Compound & Functional & Remark & E$_b$ of the adatom relative to the free atom (negative = bound) [eV] \\
\hline
single tin atom on the (0001) face of hafnium & GGA-PBEsol & the same calculation in r2SCAN+rVV10 missed its lab check on metal adatoms & -4.390 \\